DFT results

Calculations on an In atom (bonded to 6 O; 3.91 Å from the defect) at an O vacancy with one H 3.4 Å away (charge -1; as H on metal; the missing O was bonded to 3 In and 1 Zn; the metals nearest to the vacant site are In at 1.7 Å, In at 2.0 Å, In at 2.4 Å, In at 2.5 Å and Zn at 3.7 Å) in non-crystalline In-Zn oxide of metal composition In:Zn = 5:1 with LAK on r2SCAN geometries (remark: such values missed their lab check, which had only other elements; a learned potential made the glass; the structure isn't a minimum in HSE06; it may ionize in a larger cell; metals trap two of the electrons, and in HSE06 such forms are almost never as stable as charge +1) yield a quadrupole coupling C_Q of ¹¹⁵In of 330 MHz.